Calculated properties

| compound | symmetry | system | method | remark | surface energy per unit area [J m⁻²] |
|---|---|---|---|---|---|
| Pb4SnS5(11-20) | R-3m | 4.2 Å thin film | DFT (PBE) | - | 0.2 |
| BaPtSi3(100) | I4mm | 4.4 Å thin film | MACE-MPA-0 (machine-learned potential) | - | 0.7 |
| AuCuSn2 | Imm2 | (010) surface, 5.2 Å film | DFT (PBEsol) | - | 1.1 |
| Pb5S4Se(010) | C2/m | 8.6 Å thin film | RPBE | doubtful: it includes the strain energy of another functional's geometry | 0.1 |
| Ca3H2I4(100) | I4/mmm | 17.9 Å thin film | DFT (r2SCAN) | - | 0.2 |
| Al3PAs2(11-20) | P3m1 | 4.0 Å thin film | PET-OMAD-S+D3(BJ) (machine-learned potential) | - | 1.0 |
| RhCu(11-20) | P-6m2 | 4.0 Å thin film | DFT-LDA | doubtful: it includes the strain energy of another functional's geometry | 2.4 |
| W2GeSi3(010) | Cmmm | 7.9 Å thin film | r2SCAN+SOC | doubtful: it includes the strain energy of another functional's geometry | 2.2 |